We ran r²SCAN on a B$_\text{Ga}$-N$_\text{i}$ pair in gallium mononitride (charge -1, Cs symmetry, local vibrational mode: the 7th highest of 10, mostly of atoms other than the defect's B and N, in a phonon gap) and found that its normalized kinetic energy distribution (KED) weight in the mode for a neighboring N atom 1.70 Å away from the defect's B is 0.37, its normalized kinetic energy distribution (KED) weight in the mode for a neighboring N atom 1.69 Å away from the defect's B is 0.36, its mode kinetic energy fraction on the defect B is 0.06 and its mode kinetic energy fraction on the defect N is 0.02.

We ran r²SCAN+rVV10 on γ-polytype InSe (R3m) where Br occupies 6.25% of the Se sites, dopant density 1.1 × 10²¹ cm⁻³ (bulk layered crystal, periodic array of neutral dopants, site beside 3 In (in its layer's upper half, along z), at the undoped r2SCAN+rVV10 lattice, a competing form, site symmetry m) (remark: not checked against measurements) and found that its E$_{rel}$ vs. the preferred configuration of 3m site symmetry is 0.00 eV, its mean NN distance d$_{NN}$ of Br is 2.909 Å, its shortest distance from Br to an atom in its first coordination shell is 2.819 Å, its longest bond length around Br is 3.089 Å, its Br offset from the regular lattice position is 0.22 Å and its magnetic moment per impurity atom is 0.83 μB.

We ran r²SCAN on a freestanding (111) thin film (t = 0.76 nm) of cubic cobalt monosilicide (space group #198) (non-symmetric slab of 12 atomic layers, top terminated by Co at 0.71 Å above the next Si plane, ordered N adsorbate layer at 3 atoms/nm² on that face, 300 K, conduction along [1$\bar{2}$1]) (remark: not checked against measurements; magnetic here, unlike the bulk, perhaps spuriously; functionals differ widely on its moments) and found that its ballistic conductance per unit width G/W is 2.18 G₀/nm, its ballistic conductance per unit area is 0.223 ×10¹⁵ S/m², its per-area ballistic conductance ratio (G/A)/(G/A)_bulk is 3.35, its (σ/τ)/(σ/τ)_bulk at equal constant τ is 4.12, its percentage of ballistic conductance carried by majority-spin electrons is 73 % and its ballistic conductance normalised by that of the bare film for the same transport direction is 1.23.

We ran HSE06 at r²SCAN's lattice on a S$_\text{Si}$-F$_\text{i}$ pair in elemental silicon (charge 0, C1 but nearly Cs symmetry, local vibrational mode: the only one, mainly a stretch of Si-F) and found that its harmonic wavenumber for a supercell of 64 lattice sites with single-k-point sampling is 810 cm-1.

We ran binary-encounter-Bethe (BEB) theory on Hartree-Fock orbitals with an ωB97M-V threshold on gaseous Ru(C6H6)(cod) (name: (benzene)(1,5-cyclooctadiene)ruthenium) (remark: not checked against measurements) and found that its electron-impact ionisation rate coefficient for Maxwellian electrons at kT = 2 eV is 2.3e-15 m³/s.

When H_i at the 90° Shockley partial in cubic carbon (space group #227) (Burgers vector 1/6⟨112⟩, line along ⟨110⟩, glide plane (111), core structure: glide set, with the double-period reconstruction, one defect per 10.1 Å of line) is calculated with r²SCAN (remark: this method missed its lab check in Si), the defect–dislocation binding energy at E$_F$ = E$_V$ + 0.01 eV, positive for attraction is 2.41 eV and the defect–dislocation binding energy at E$_F$ = E$_V$ + 3.88 eV, positive for attraction is 3.40 eV.

When HCOOH* → HCOO* + H* on Ru(0001) with 1.3 nm⁻² of preadsorbed 1,3-cyclohexadiene (1.59 nm² cell, chd: 1,3-cyclohexadiene) is calculated with harmonic transition-state theory on r²SCAN+rVV10//rev-vdW-DF2 (remark: the same calculation in rev-vdW-DF2 missed its lab check on clean surfaces' barriers; the search may have missed a lower arrangement of the layer; any barrier to entering the layer is left out), the log10 of the reactive sticking coefficient at 300 °C, neglecting site blocking by the layer is 0.0.

When a Si atom (bonded to 3 N at 1.63 to 1.70 Å; 2.6 Å from the defect's centre; 2.8 Å into the amorphous Si3N4 from the other interface) at an N vacancy (charge +1; 4.3 Å into the amorphous Si3N4 from the interface) in a stack of Si$_3$N$_4$ on (001)-oriented Si is calculated with HSE06 (remark: one small model of the interface), the net charge on Si from ground-state IAO population analysis is 1.49 e.

We ran rev-vdW-DF2 on Er(iPr-guan)3(s) (molecular crystal, space group P$\bar{1}$, Z = 2 in the primitive cell) (remark: this method missed its lab check on differences between like compounds) and found that its ZPE(gas) − ZPE(crystal) is -4.2 kJ/mol.

When interstitial Ag in beta-Si3N4 (space group P63/m) (charge -2, spin 1/2, about Cs symmetry, nucleus: N with 3 Si at 1.69 to 1.83 Å, 1.83 Å from the atom with the most spin, mean of 2 alike) is calculated with PBEsol on HSE06 geometries (remark: this charge is never the stable one), the a$_{iso}$(¹⁴N) is 9.94 MHz, the dipolar hyperfine coupling T of ¹⁴N (A∥ = A$_{iso}$ + 2T) is 1.17 MHz, the ¹⁴N NQCC is -1.84 MHz and the local spin population from Voronoi analysis is 0.033 electrons.

When the removal of one surface atom as YBr3(g) on hydroxylated bixbyite Y$_2$O$_3$(111) with a bridging OH coverage of 3.1 per nm², in which 3.1 OH per nm² have been replaced by Br (in-plane supercell area: 1.94 nm2) is calculated with HSE06//r²SCAN+rVV10 (remark: not checked against measurements; an upper bound), the lowest removal energy found among the sites, with any ligands supplied by the surface is 7.05 eV.

We ran r²SCAN+rVV10 on a short-circuited Ir(111)/wurtzite Ga$_{0.67}$Sc$_{0.33}$N(0001)/Ir(111) capacitor (8 cation layers, minority cation in zigzag chains, fcc Ir lattice-matched to the film, sharp interfaces, monodomain, interface at the head of P) (remark: not checked against measurements) and found that its number of contacts per unit area between film Ga and electrode Ir atoms is 15.3 per nm², its d$_{min}$(Ga_film–Ir_electrode) is 2.53 Å, its avg. contact length, film Ga to electrode Ir is 2.82 Å, its number of contacts per unit area between film Sc and electrode Ir atoms is 14.1 per nm², its d$_{min}$(Sc_film–Ir_electrode) is 2.71 Å and its avg. contact length, film Sc to electrode Ir is 3.18 Å.

When a Pd$_\text{N}$ center in tetragonal dititanium nitride (space group #136) is calculated with r²SCAN, the magnetic moment on the Pd atom is 0 μB, the relaxation volume is 16.2 Å^3 and the nearest Pd–Ti separation is 2.16 Å.

We ran rev-vdW-DF2 on a chemisorbed N atom on cyclopentadienyl-modified Rh(111) (1.9 ligands/nm²) (periodic surface cell of 1.57 square nanometres) (remark: this method missed its lab check on clean surfaces; the clean surface's cell may differ in width) and found that its change in E$_{ads}$ with respect to the pristine surface (positive = less strongly bound) is 0.01 eV.

When the reaction Zr* + 4 F* + 4 NH3(g) → Zr(NH2)4(g) + 4 HF(g) at the added Zr atom (originally bonded to 6 F) on β-ZrF$_4$(100) with one added ZrF$_4$ unit (in-plane supercell area: 1.54 nm2) is calculated with r²SCAN+rVV10 (remark: this method missed its lab check on which materials etch), the energy of the overall reaction per atom removed is 7.33 eV.

When an ordered alloy with Pt on 1 of 16 Cu sites in Cu (space group Fm-3m) (neutral Cu15Pt cell of symmetry Im-3m, in tension along [110], other stresses relaxed) is calculated with RPBE, the tensile Cauchy stress σ at a strain of 10% is 4.17 GPa.

We ran r²SCAN+rVV10 on the reaction In-O + HCl → In-Cl + H-O of one molecule with one In-O bond in In$_2$O$_3$ in the amorphous state (one typical site: 2.27 Å bond, attacked In with 5 O neighbors, leaving O with 4 In neighbors, angles to the bond 89°, 92° and 115°) (remark: this method missed its lab check on reaction energies; a learned potential made the glass; other bonds change too; the search is unsure in glasses with a metal; the molecule falls apart with no barrier) and found that its energy change on reaction, starting from the free gas and the gas-free glass (negative when favoured) is 0.99 eV.

When the reaction Al* + CH3CN(g) → Al(CH3CN)* at a top Al atom (originally bonded to 3 F and 3 O) on fluorinated α-Al$_2$O$_3$(0001), θ(F) = 10.2 nm⁻² (restructured surface, 1.37 nm² supercell) is calculated with RPBE//r²SCAN+rVV10 (remark: not checked against measurements; the surface has many rebuilt forms, and lower ones may exist), the energy of reaction for ligand uptake is -1.34 eV.

When a Cl atom (bonded to Cl) of intact adsorbed Cl2 on clean ($\bar{1}$11) face of ZrO$_2$ in the monoclinic phase (surface concentration Γ = 0.75 nm⁻²) is calculated with HSE06 ΔSCF on r²SCAN+rVV10 geometries (remark: its lab check passed, but had no case like this; at best metastable, as a reacted form is lower; less sure, as electrons probably drifted into a level that the hole pulls down), the Cl 2p3/2 binding energy (referenced to the vacuum level of the adsorbate-free surface, calibrated to one measured line) is 205.22 eV.

When an m-Hf$_{0.5}$Zr$_{0.5}$O$_2$ ($\bar{1}$11) slab in vacuum (P21/c, 5 cation layers) (alternating Hf and Zr planes, 4 O per surface per 44 Å² cell replaced by 2 F each) is calculated with r²SCAN on r²SCAN+rVV10 geometries (remark: not checked against measurements), the absolute electrostatic potential energy difference between the vacuum regions on either side of the slab is 0.03 eV.

We ran ωB97M-V without VV10//ωB97X-D3(BJ) on gaseous PMe2(NiPr2) (name: (diisopropylamino)dimethylphosphine) (remark: not checked against measurements) and found that its electronic contribution to the mean static polarizability is 20.0 Å^3.

We ran G0W0@ωB97X-D3(BJ)//ωB97X-D3(BJ) on gaseous Rh(CO)(PMe3) (name: carbonyl(trimethylphosphine)rhodium) (remark: not checked against measurements) and found that its IE of occupied level 1, numbered from the top with degenerate levels merged is 6.5 eV, its IE of occupied level 2, numbered from the top with degenerate levels merged is 7.1 eV, its IE of occupied level 3, numbered from the top with degenerate levels merged is 7.8 eV, its IE of occupied level 4, numbered from the top with degenerate levels merged is 7.9 eV, its IE of occupied level 5, numbered from the top with degenerate levels merged is 8.2 eV and its IE of occupied level 6, numbered from the top with degenerate levels merged is 8.5 eV.

We ran HSE06 on r²SCAN geometries on a Ga atom (bonded to 4 O; 3.29 Å from the defect) at interstitial H (charge +1; as a hydroxyl; nearest metals Ga at 2.4 Å, Ga at 2.5 Å, Ga at 2.6 Å, Ga at 2.8 Å and Ga at 3.1 Å) in amorphous In-Ga oxide (In:Ga = 1:5) (remark: such values missed their lab check; a learned potential made the glass; includes a lasting rearrangement of the glass) and found that its ⁷¹Ga QCC (C_Q) is -29.7 MHz.

We ran PBEsol + non-self-consistent spin-orbit coupling on rescaled r²SCAN geometries on a freestanding (10$\bar{1}$0) thin film (t = 0.78 nm) of hexagonal tantalum disilicide (space group #180) (atomic layers: 11, termination: Si on both faces, as-cut spacing to next Si layer: 0.66 Å, temperature: 300 K, transport direction: [0001]) (remark: not checked against measurements) and found that its ballistic conductance per unit width G/W is 3.51 G₀/nm, its ballistic conductance per unit area is 0.348 ×10¹⁵ S/m², its per-area ballistic conductance ratio (G/A)/(G/A)_bulk is 1.03 and its (σ/τ)/(σ/τ)_bulk at equal constant τ is 0.491.